Relaxed structures from a DFT study of these cases:
- an O vacancy with added F near the interface of amorphous Al2O3 on amorphous SiO2
- an O vacancy near the interface of amorphous Al2O3 on amorphous SiO2

They can include metastable forms and reference structures, such as a clean host or a free molecule. Learned potentials proposed many of the starting structures, and made any amorphous part.

A periodic cell (Al52FO147Si35, charge -1), relaxed in HSE06:
235
Lattice="11 0 0 0 11 0 0 0 24.3453" pbc="T T T"
Al 2.356 8.475 0.044
Al 5.37 1.004 0.124
Al 2.471 2.871 0.121
O 2.863 6.325 0.221
O 0.986 1.956 0.337
Si 7.112 7.425 0.326
O 4.157 8.746 0.37
O 4.039 2.103 0.479
Si 8.876 5.162 0.471
Al 5.967 4.818 0.597
O 2.345 10.333 0.575
Al 0.816 0.23 0.754
Al 10.475 2.809 0.885
O 9.441 1.503 1.241
O 7.62 4.364 1.169
O 6.027 6.539 1.196
Al 9.832 7.755 1.281
O 8.08 8.289 1.336
Al 3.804 10.075 1.597
O 5.168 0.183 1.72
O 2.597 3.617 1.74
O 9.56 6.031 1.69
O 1.815 8.025 1.663
Al 2.358 6.36 1.937
O 5.407 4.027 2.027
Al 4.136 2.897 2.169
O 10.889 3.548 2.425
O 0.612 10.872 2.501
Al 8.507 1.255 2.644
O 10.487 8.542 2.639
O 1.185 5.527 2.924
Al 5.428 6.765 2.942
Al 1.247 9.196 2.882
O 7.52 10.806 2.867
Al 7.108 4.086 3.021
O 5.858 8.421 3.023
Al 7.463 9.053 2.998
O 7.066 2.244 3.106
Al 10.286 5.133 3.074
Al 1.51 3.693 3.166
O 3.677 6.459 3.152
O 3.065 9.881 3.159
Al 5.919 0.825 3.287
O 4.382 1.926 3.606
O 8.725 4.39 3.719
Al 0.303 0.857 3.931
O 6.267 5.513 3.885
O 9.618 1.414 4.02
O 1.566 2.045 3.968
O 2.823 4.04 4.329
O 8.429 8.341 4.262
O 10.223 6.237 4.434
Al 10.228 7.981 4.388
O 1.038 8.52 4.471
Al 3.056 5.723 4.718
Al 3.832 10.241 4.701
O 5.526 10.761 4.677
Al 3.137 2.329 4.966
O 0.279 10.899 5.438
Al 9.434 2.393 5.491
O 10.72 3.595 5.518
Al 9.158 5.15 5.454
O 3 0.548 5.564
Al 6.178 5.832 5.733
O 3.485 8.807 5.671
O 4.382 5.571 5.803
O 7.896 6.281 5.842
O 2.032 6.542 5.972
Al 7.764 8.096 6.03
Al 1.747 8.309 6.043
O 8.35 3.601 6.142
O 5.973 7.615 6.13
O 8.033 10.001 6.079
O 10.23 8.482 6.209
Al 6.545 10.936 6.192
O 6.571 1.586 6.498
Al 9.735 10.375 6.472
Al 1.613 0.196 6.566
O 3.442 2.945 6.663
O 9.578 1.194 6.759
Al 4.685 8.491 6.903
O 6.068 4.479 7.018
O 10.155 5.648 7.012
Al 7.067 3.06 7.167
Al 10.834 4.063 7.205
Al 4.336 4.446 7.254
O 5.695 9.881 7.265
O 1.716 9.619 7.357
Al 10.087 7.312 7.602
O 1.253 1.459 7.714
O 1.482 4.261 7.683
Al 1.964 5.933 7.67
O 8.31 7.973 7.822
O 0.914 7.236 8.149
Al 2.444 2.822 8.237
O 10.087 10.409 8.249
O 3.574 5.777 8.327
Al 10.511 1.256 8.364
O 10.066 3.042 8.45
O 3.99 8.729 8.543
O 8.279 5.342 8.921
O 7.228 2.98 8.966
O 4.194 3.506 8.959
Al 2.438 9.428 8.994
Al 5.81 9.473 8.999
Al 7.84 6.933 9.246
Al 8.819 3.825 9.445
O 9.937 7.714 9.424
Al 9.11 9.427 9.362
O 7.444 10.114 9.464
O 5.177 0.048 9.645
O 6.229 7.767 9.553
Al 5.76 3.558 9.822
O 1.839 2.811 9.928
O 2.506 10.946 9.906
Al 0.565 7.094 9.96
Al 3.664 5.315 10.128
O 10.891 0.997 10.206
O 1.529 5.579 10.152
Al 6.76 0.529 10.446
O 5.528 5.186 10.446
O 1.795 8.339 10.355
O 8.333 1.232 10.794
Al 1.616 1.303 10.808
O 9.778 4.03 10.93
O 3.948 6.885 11.018
O 9.596 9.876 10.99
Al 4.068 10.845 11.014
O 7.872 6.833 11.082
Al 5.852 6.893 11.107
Si 9.674 0.445 11.213
O 5.902 2.399 11.158
Al 1.339 4.067 11.222
Si 2.912 8.005 11.576
O 3.188 4.216 11.661
F 10.451 7.202 11.757
O 3.716 9.334 11.783
O 5.835 10.914 11.889
O 3.104 0.981 12.021
O 0.926 2.436 12.202
Si 8.955 6.728 12.286
O 7.595 3.991 12.372
Si 9.17 4.412 12.392
Si 6.405 2.958 12.622
O 0.806 5.04 12.616
O 10.053 0.817 12.742
O 5.987 7.66 12.705
O 2.086 7.415 12.818
Si 3.642 4.016 13.234
Si 10.755 2.157 13.322
O 5.25 3.879 13.3
Si 6.103 0.193 13.449
O 8.519 7.783 13.427
O 6.815 1.666 13.534
O 9.801 3.437 13.513
Si 1.63 6.028 13.549
Si 3.253 1.069 13.652
Si 6.986 8.28 13.788
O 3.128 2.649 13.968
O 6.934 9.922 13.985
O 4.647 0.403 14.135
O 3.002 5.264 14.051
O 2.107 0.207 14.389
O 0.163 1.809 14.845
O 0.659 6.476 14.753
O 6.724 7.726 15.28
Si 1.065 0.675 15.535
O 0.231 10.444 16.129
Si 10.991 6.571 16.195
O 9.792 5.498 16.42
O 10.374 8.046 16.443
O 1.891 1.334 16.737
Si 6.768 7.856 16.871
Si 10.682 9.411 17.239
O 1.131 6.279 17.285
O 7.034 9.437 17.284
O 5.368 7.245 17.38
O 8.107 1.218 17.54
O 7.793 6.779 17.502
O 1.619 3.729 17.686
Si 8.822 5.567 17.725
O 8.177 4.056 17.898
O 3.123 8.227 17.934
O 9.401 10.017 17.989
Si 7.919 10.621 18.023
Si 1.852 2.196 18.075
Si 1.802 5.216 18.273
O 3.37 5.62 18.335
Si 4.149 7.05 18.368
O 0.696 9.094 18.444
Si 7.988 2.557 18.523
O 3.272 2.03 18.836
O 9.699 6.099 18.987
Si 2.19 9.004 18.985
O 0.736 1.591 19.109
O 6.505 2.337 19.17
O 2.738 10.49 19.15
O 7.253 10.815 19.498
O 1.038 5.239 19.706
O 9.04 2.449 19.773
Si 3.326 0.787 19.874
O 4.633 7.24 19.91
Si 6.33 1.011 20.108
O 4.83 0.479 20.232
Si 10.603 5.744 20.289
O 2.293 8.184 20.379
Si 0.767 1.376 20.732
O 9.631 4.701 21.045
O 2.336 1.144 21.127
Si 3.59 7.539 21.119
Si 9.594 3.121 21.156
O 10.852 0.182 21.285
O 0.139 2.693 21.402
O 10.946 6.795 21.431
O 6.668 1.409 21.6
O 3.288 6.207 21.956
O 4.286 8.622 22.091
O 9.932 8.969 22.078
O 8.697 2.71 22.421
Si 10.051 10.5 22.534
Si 10.986 7.867 22.631
O 8.58 0.12 22.75
Si 7.723 1.48 22.8
O 1.501 8.344 22.923
O 2.493 4.047 23.245
Si 3.404 5.36 23.329
Si 5.055 9.155 23.378
O 5.153 10.725 23.354
O 4.949 4.931 23.591
O 6.459 8.372 23.573
O 7.996 6.254 23.941
O 10.808 10.519 23.936
O 6.876 1.76 24.135
O 10.448 7.413 24.079
O 9.952 4.164 24.251
